NaBaHgBi in F-43m, (111)-plane biaxial strain: +1.5%, cell clamped out of plane by MS2 (remark: doubtful) -> electron effective mass m* 0.41 m0
Ba2TlNbO6 in R-3, +1.6% uniaxial strain along [0001] by TASK -> electron effective mass m* 0.32 m0